Simulation summary

Calculations on V substituting for Ti in TiCuAl5 (R3m) (1 in 4) with HSE06 hybrid DFT yield a density of states within about 0.4 eV of the Fermi energy of 0.468 states/eV per atom.
Calculations on a neutral Cu antisite on the Ge site (4-fold site) in tetragonal Ca<sub>2</sub>Pt<sub>4</sub>CuGe<sub>3</sub> (P-4m2, tetragonal) (supercell of 30 atoms) with r2SCAN+SOC yield a density of states within about 0.4 eV of the Fermi energy of 0.447 states/eV per atom.
Calculations on a neutral Ag antisite on the Al site in orthorhombic Co<sub>2</sub>NiAgAl<sub>4</sub> (Cmmm, orthorhombic) (supercell of 32 atoms) with TM yield a density of states within about 0.4 eV of the Fermi energy of 0.464 states/eV per atom.
With DFT (PBEsol), we obtain for Cr substituting for Fe in MnFe3Si4 (R3) (1 in 12) a density of states within about 0.4 eV of the Fermi energy of 0.846 states/eV per atom, a degree of spin polarisation around E<sub>F</sub> of -4.14 %, a total magnetization of the cell of 4.013 μ_B and a largest single-site spin moment (m<sub>max</sub>) of 1.012 μ_B.
With HSE06 hybrid DFT, we obtain for tetragonal CuInSn<sub>2</sub> (P4/mmm, tetragonal) a density of states within about 0.4 eV of the Fermi energy of 0.366 states/eV per atom.
Calculations on a substitutional Fe impurity at the Sn site in trigonal IrSn (P-3m1, trigonal) (1 in every 18 substituted) with DFT (PBEsol) yield a density of states within about 0.4 eV of the Fermi energy of 0.502 states/eV per atom, a degree of spin polarisation around E<sub>F</sub> of -2.16 % and a largest single-site spin moment (m<sub>max</sub>) of 3.121 μ_B.
Calculations on trigonal Zr<sub>12</sub>O<sub>3</sub>N (P312, trigonal) with r2SCAN meta-GGA yield a density of states within about 0.4 eV of the Fermi energy of 0.539 states/eV per atom and a formation energy referenced to the P-31c phases of Zr<sub>3</sub>O and Zr<sub>3</sub>N of -2.479 meV per atom.
With r2SCAN meta-GGA, we obtain for hexagonal Hf<sub>2</sub>NiAl<sub>3</sub> (P6<sub>3</sub>/mmc, hexagonal) a density of states within about 0.4 eV of the Fermi energy of 0.770 states/eV per atom.
With r2SCAN meta-GGA, we obtain for tetragonal TaMn<sub>2</sub>Ge (P4/mmm, tetragonal) a density of states within about 0.4 eV of the Fermi energy of 0.457 states/eV per atom and a largest single-site spin moment (m<sub>max</sub>) of 0.653 μ_B.
With r2SCAN+SOC, we obtain for a neutral B interstitial in Ti3Rh2In3 (P-62m) (24-atom cell) a density of states within about 0.4 eV of the Fermi energy of 0.624 states/eV per atom.
Calculations on Ga substituting for Zn in Ba3Mg2Zn (P4/mmm) (1 in 4) with rev-vdW-DF2 yield a density of states within about 0.4 eV of the Fermi energy of 0.910 states/eV per atom.
With r2SCAN meta-GGA, we obtain for a substitutional Au impurity at the Pd site in orthorhombic LaPd (Pnma, orthorhombic) (1 in every 16 substituted) a density of states within about 0.4 eV of the Fermi energy of 0.724 states/eV per atom.
Calculations on a neutral Sr interstitial in Sr2PdCu4Sb3 (P-4m2) (30-atom cell) with HSE06 hybrid DFT yield a density of states within about 0.4 eV of the Fermi energy of 0.206 states/eV per atom.
With SOGGA, we obtain for EuSe2 (Immm) a density of states within about 0.4 eV of the Fermi energy of 1.665 states/eV per atom, a degree of spin polarisation around E<sub>F</sub> of 86.33 % and a largest single-site spin moment (m<sub>max</sub>) of 6.284 μ_B.
Calculations on monoclinic Pd<sub>7</sub>AuIn<sub>4</sub> (Cm, monoclinic) (intermediate defect pair) with HSE06 hybrid DFT yield a density of states within about 0.4 eV of the Fermi energy of 0.267 states/eV per atom.
With r2SCAN meta-GGA, we obtain for tetragonal TaCuPt<sub>6</sub> (P4/mmm, tetragonal) a density of states within about 0.4 eV of the Fermi energy of 0.673 states/eV per atom.